First-principles data

## AgAlSiTe2Se2 (C2), C2 order with 33% unlike pairs
LDA results
remark: doubtful: it includes the strain energy of another functional's geometry
energy relative to the C2 order with 100% unlike pairs: 36.70 meV/atom

## monoclinic La1 O7 Si2 Y1 (C2/c), 33% unlike-species pairs, C2 ordering
AM05 results
remark: doubtful: it includes the strain energy of another functional's geometry
energy relative to the C2 order with 100% unlike pairs: 19.82 meV/atom